Calculations on ordered Mg$_{0.2}$Cd$_{0.4}$Zn$_{0.4}$Se (R3m) with r2SCAN yield a m$_e$* of 0.13 m0.

With r2SCAN, we obtain for the (100) face of Ti$_3$MoC$_4$ (titanium molybdenum carbide) (I4/mmm) (4.3 Å film) a work function φ of 3.6 eV.

With r²SCAN+rVV10, we obtain for Pb substituting for Sb in Ti6VSb2 (P-62m) (1 in 6) an energy of substitution of 1.3 eV.

Calculations on FeSi2 (P42/mnm) with r2SCAN yield a C$_{44}$ of 93.24 GPa and a Poisson's ratio (Hill) of 0.274.

With r2SCAN, we obtain for SrIn2S4 (I422) a computed electronic band gap of 2.8 eV.

Calculations on HfZrGa2 (I41md) with HSE06 yield an average DOS within approximately ±0.2 eV of the Fermi level of 0.358 states/eV per atom.

With TM, we obtain for FePtTe4 (P2/m) an average DOS within approximately ±0.4 eV of the Fermi level of 0.646 states/eV per atom, a spin polarization near the Fermi level of -38.52 % and a highest spin magnetic moment among all atomic sites of 0.786 μB.

Calculations on GeCr$_2$VSeS$_5$ (P1) with BEEF-vdW (remark: doubtful: it includes the strain energy of another functional's geometry) yield a ΔH$_f$ of -0.6 eV/atom.

Calculations on the (100) surface of Ba3Pd4Zn4 (I-43m) (7.9 Å film) with optB88-vdW (remark: doubtful: it includes the strain energy of another functional's geometry) yield an E$_{surf}$ of 0.9 J m-2.

Calculations on a Cd atom occupying a vanadium lattice site in CaV$_2$O$_5$ (calcium vanadium oxide) (P2$_1$/m) (1 in 8) with HSE06 yield a unit cell dimension a of 5.047 angstrom, a b of 3.581 angstrom, a c of 11.41 angstrom, an average distance from the dopant site to its nearest neighbor of 2.003 angstrom and an atomic volume change ΔΩ/Ω$_0$ of 2.107 %.

Calculations on a neutral interstitial He atom in Y$_8$CP$_3$Se$_3$ (R$\bar{3}$m) (30-atom cell) with SCAN+rVV10 yield an average DOS within approximately ±0.4 eV of the Fermi level of 0.431 states/eV per atom.

With rev-vdW-DF2, we obtain for a 2D sheet of α-MgCl$_2$ (1 layer) an electron affinity (EA) of 2.5 eV.

Calculations on FeHgO (iron mercury oxide) (C2/m) with PBEsol+DMFT yield a highest long-lived on-site d-electron moment in the paramagnetic (PM) phase of 3.479 μB and a largest instantaneous d-shell moment m$_{inst}$ of 3.581 μB.

With PBEsol, we obtain for a Ga atom occupying an In lattice site in ordered AgInSe$_{1.5}$Te$_{0.5}$ (C2) (1 in 8) an energy of substitution of -0.1 eV.

Calculations on the (311) face of cuprite Cu$_2$O (5.1 Å film) with HISS yield an electron affinity (EA) of 4.0 eV. In experiments on Cu2O (cuprite, Pn-3m), the electron affinity is 3.1 eV (300 K, approximate value).

Calculations on CrPdAs (chromium palladium arsenide) (P$\bar{6}$2m) with r2SCAN yield a unit cell dimension a of 6.626 angstrom and a c of 3.686 angstrom.

With r²SCAN+D3(BJ), we obtain for alpha-As2Te3 (C2/m) a computed largest energy gap near the Fermi level of 0.596 eV and a computed energy separation between the highest filled and lowest empty states of 0.596 eV. Measurements on it find a band gap of 1.0 eV (monoclinic, 0 K).

Calculations on the (001) face of α-VNaO$_3$ (11.1 Å film) with WC yield an electron affinity (EA) of 3.7 eV.

Calculations on the (11$\bar{2}$0) face of BaPbF$_6$ (barium lead fluoride) (R$\bar{3}$) (7.4 Å film) with r2SCAN yield a computed direct gap E$_g$,dir of 4.144 eV.

With MS-PBEl, we obtain for intermetallic Ir$_3$PtAl$_4$ (P4/mmm) an average DOS within approximately ±0.2 eV of the Fermi level of 0.191 states/eV per atom.

Calculations on an Y atom occupying a Pd lattice site (site 2 of 2) in D022 Pd$_3$Ta (1 in 27) with PBEsol yield an energy of substitution of 1.9 eV.

With PBEsol, we obtain for the (11$\bar{2}$0) face of ordered Cd$_{0.5}$Zn$_{0.5}$S$_{0.75}$Se$_{0.25}$ (R3m) (10.0 Å film) an electron affinity (EA) of 4.2 eV.

With HISS, we obtain for a neutral N-site vacancy (site 4 of 5) in Ga$_2$In$_4$N$_5$As (P1) (24-atom cell) an average DOS within approximately ±0.4 eV of the Fermi level of 0.156 states/eV per atom.

With r2SCAN, we obtain for SrVCoP$_2$ (strontium vanadium cobalt phosphide) (I$\bar{4}$m2) (remark: doubtful: it includes the strain energy of another functional's geometry) a ΔH$_f$ of -0.9 eV/atom.